When V<sub>3</sub>Se<sub>3</sub>S (space group Cm) is calculated with r²SCAN, the mean atomic volume is 19.2 Å3/atom.

We ran optB88-vdW on the (0001) surface of IrZnIn2 (space group P63/mmc) (8.6 Å film) and found that its E<sub>vac</sub> − E<sub>F</sub> is 3.87 eV.

We ran vdW-DF2 on MoCu<sub>2</sub>Ru<sub>2</sub>Ni<sub>3</sub> (space group Pmm2) and found that its mean atomic volume is 13.7 Å3/atom.

We ran PET-MAD-S 1.6 (machine-learned potential) on V<sub>Hg</sub><sup>0</sup> (site 1 of 2) in Hg<sub>2</sub>Zn<sub>5</sub>Te<sub>7</sub> (space group R3m) (42-atom cell, from the pure elements) and found that its ΔE<sub>f</sub> is 1.24 eV.

We ran r²SCAN on the (010) BaMg<sub>5</sub>Pt<sub>2</sub> surface (space group Immm) (4.1 Å film) and found that its E<sub>vac</sub> − E<sub>F</sub> is 3.10 eV.

When Y<sub>4</sub>Cu<sub>4</sub>O<sub>4</sub>Se<sub>3</sub>S (space group I4mm) is calculated with MACE-MPA-0+D3(BJ) (machine-learned potential), the G<sub>VRH</sub> is 34.18 GPa, the Young's modulus E in the Hill approximation is 89.19 GPa, the highest zone-center phonon frequency of the computed cell is 558.4 cm-1, the formation energy referenced to the P4/nmm phases of YCuOSe and YCuOS is 2.235 meV per atom, the isotropic Poisson ratio (VRH) is 0.305 and the longitudinal sound velocity v<sub>l</sub> (polycrystalline) is 4.431 km/s.

We ran r²SCAN on Sc<sub>4</sub>HfAl<sub>2</sub> (space group R-3m) and found that its a is 4.861 angstrom, its unit-cell edge length c is 21.97 angstrom, its ρ is 4.569 g/cm³, its mean nearest-neighbor separation is 2.880 angstrom and its separation of the closest pair of atoms is 2.821 angstrom.

We ran PBEsol on In<sub>Sn</sub> in NbNiSn (space group P6<sub>3</sub>/mmc) (1 in 12) and found that its DOS within ~0.4 eV of E<sub>F</sub> is 0.860 states/eV per atom.

When Ir<sub>Al</sub><sup>0</sup> (13-fold site) in Ir<sub>2</sub>CoAl<sub>4</sub> (space group R-3m) (28-atom cell, from the pure elements) is calculated with mBEEF (remark: doubtful: it includes the strain energy of another functional's geometry), the ΔE<sub>f</sub> is 2.56 eV.

We ran r²SCAN on Y<sub>6</sub>GeTe<sub>3</sub>Se<sub>2</sub> (space group C2/m) and found that its a is 7.283 angstrom, its unit-cell parameter b is 12.60 angstrom and its unit-cell edge length c is 7.458 angstrom.

We ran PBEsol on the (110) surface of IrRhZnAl (space group F-43m) (8.4 Å film) (remark: doubtful) and found that its DOS within ~0.2 eV of E<sub>F</sub> is 0.547 states/eV per atom.

We ran HSE06 on the (010) surface of GaAlBAs3 (space group Imm2) (11.3 Å film) and found that its theoretical direct band gap is 1.249 eV.

We ran LDA on Hf<sub>4</sub>Cr<sub>3</sub>C<sub>2</sub>N<sub>5</sub> (space group R3m) and found that its DOS within ~0.4 eV of E<sub>F</sub> is 0.428 states/eV per atom, its spin polarization P close to the Fermi level is 27.18 % and its maximum local spin moment is 2.009 μ_B.

We ran HISS on a slab model of the (100) surface of Ti<sub>2</sub>Pt (about 8 Å thick) and found that its theoretical band gap is 0.00 eV.

When the (11-20) surface of HfWSi2C4 (space group P3m1) (8.0 Å film) is calculated with r²SCAN, the surface formation energy is 1.63 J/m^2.

We ran LDA on Te<sub>Cl</sub> in K<sub>4</sub>AuCl<sub>3</sub> (space group Pm-3m) (1 in 12) and found that its net spin magnetisation per cell is 1 μ_B and its maximum local spin moment is 0.745 μ_B.